According to PET-OMAD-S (machine-learned potential), AgCu₃YMg (R3m) has a lowest q = 0 optical phonon frequency ν_opt (minus sign if imaginary) of 93.14 cm⁻¹.

At the DFT (PBEsol) level, Cu₂MgBaP₂ (P3̄m1) shows a lowest q = 0 optical phonon frequency ν_opt (minus sign if imaginary) of 77.70 cm⁻¹.

At the r2SCAN meta-GGA level, AlGaMgSeSTe₂ (P1) (+1% biaxial strain parallel to (010)) shows a lowest q = 0 optical phonon frequency ν_opt (minus sign if imaginary) of 68.02 cm⁻¹, a mean clamped-ion dielectric constant of 5.997 and a zero-frequency electronic refractive index (directional average) of 2.449.

According to DFT (PBEsol), CaB₂SiO₆ (R3̄) (+1% biaxial strain parallel to (112̄0)) has a lowest q = 0 optical phonon frequency ν_opt (minus sign if imaginary) of 180.9 cm⁻¹, a mean clamped-ion dielectric constant of 3.176 and a zero-frequency electronic refractive index (directional average) of 1.782.

According to HSE06 hybrid DFT, CoFeB₂ (Imm2) (remark: doubtful: a missing or small moment may come from starting with too little spin, or none) has a lowest q = 0 optical phonon frequency ν_opt (minus sign if imaginary) of 260.5 cm⁻¹.

At the HSE06 hybrid DFT level, InPt₅ (P6̄2m) (+0.8% biaxial strain parallel to (0001)) shows a lowest q = 0 optical phonon frequency ν_opt (minus sign if imaginary) of 52.62 cm⁻¹.

According to DFT (PBEsol), NbAsS (Immm) (under uniaxial strain of +3% in the [001] direction, other dimensions fixed) has a lowest q = 0 optical phonon frequency ν_opt (minus sign if imaginary) of 34.65 cm⁻¹.

At the SevenNet-0 (machine-learned potential) level, Al₂PdCuHf₂ (C2/m) shows a lowest q = 0 optical phonon frequency ν_opt (minus sign if imaginary) of 50.83 cm⁻¹.

According to r2SCAN meta-GGA, AlCsTe₂ (C2) (same cell size and shape as CsGaTe₂) has a lowest q = 0 optical phonon frequency ν_opt (minus sign if imaginary) of 18.86 cm⁻¹, a mean clamped-ion dielectric constant of 3.805 and a zero-frequency electronic refractive index (directional average) of 1.951.

At the HISS+SOC level, PdAuCa₂ (P4/mmm) shows a lowest q = 0 optical phonon frequency ν_opt (minus sign if imaginary) of 28.91 cm⁻¹.

At the DFT (PBEsol) level, BaCuAgGeS3Se (P1) shows a lowest q = 0 optical phonon frequency ν_opt (minus sign if imaginary) of 34.77 cm⁻¹.

According to HSE06 hybrid DFT, CdZn2HgSeTe3 (Cm) (+2% biaxial strain in the (001) plane, other dimensions held) has a lowest q = 0 optical phonon frequency ν_opt (minus sign if imaginary) of 27.33 cm⁻¹.

At the PET-OMat-S (machine-learned potential) level, NiPtCo₂ (I4/mmm) (-3% biaxial strain parallel to (100)) shows a lowest q = 0 optical phonon frequency ν_opt (minus sign if imaginary) of 170.5 cm⁻¹.

According to DFT (PBEsol), NaCd2GaO4 (I-42m) (on the lattice of AgCd2GaO4) has a lowest q = 0 optical phonon frequency ν_opt (minus sign if imaginary) of 93.06 cm⁻¹.

At the rev-vdW-DF2 level, Mg3HgTe4 (P-43m) (at 8 GPa) shows a lowest q = 0 optical phonon frequency ν_opt (minus sign if imaginary) of -31.07 cm⁻¹.

At the PET-OMat-S (machine-learned potential) level, Rh₂Ru₄WTa (P4/mmm) shows a lowest q = 0 optical phonon frequency ν_opt (minus sign if imaginary) of 112.7 cm⁻¹.